With r2SCAN+rVV10, we obtain for a substitutional Ti impurity at the Sb site (Ti_Sb) in rhombohedral antimony telluride [#166] a unpaired electrons (charge +1) of 0.0, a unpaired electrons (charge 0) of 1 and a local moment on the Ti atom (charge 0, in its PAW sphere) of 0.94 μB.